Simulation summary

With r2SCAN, we obtain for AgZn3 in I4/mmm (keeping the PdZn3 lattice) a density of states within about 0.2 eV of the Fermi level of 0.232 states/eV per atom, a Drude plasma energy (mean over directions) of 9.152 eV, a Drude plasma energy (in the basal plane) of 9.373 eV, a Drude plasma energy (along c) of 8.693 eV, a resistivity times mean free path, ρλ (mean over directions) of 8.840 10⁻¹⁶ Ω m² and a resistivity times mean free path, ρλ (in the basal plane) of 8.560 10⁻¹⁶ Ω m².
With r2SCAN, we obtain for YPt5Te in P4/mmm a density of states within about 0.2 eV of the Fermi level of 0.423 states/eV per atom.